Calculated properties

Compound, Case, Functional, Remark, Result
dried a-SiO2 slab with a free OH coverage of 1.4 nm⁻² and strained Si exposed at the surface, "N atom (in C3H8N; bonded to 2 C, and to Si of the surface; accepting an H bond from O) of reacted Hf(NEtMe)4 (split into C6H16HfN2 (on O and Si) and 2 × C3H8N (on Si)), surface concentration Γ = 0.69 nm⁻²", HSE06 ΔSCF on r2SCAN+rVV10 geometries, "its lab check passed, but had no case like this; one small patch, and a learned potential made the glass; the surface is metastable, as it has a lower form; other products may be lower", N 1s XPS binding energy referred to the vacuum level of the surface before adsorption and calibrated to a single measured peak 404.17 eV
"Ru(0001), with a full layer of H in fcc hollows", "N atom (bonded to 2 H, and to 2 Ru of the surface) of intact adsorbed NH2, coverage 0.99 per nm²", RPBE ΔSCF on r2SCAN+rVV10 geometries, "at best metastable, as a reacted form is lower; a bond of the surface opens", "N 1s core-level binding energy (CLBE, Fermi-level reference, aligned to one measured peak) 398.18 eV"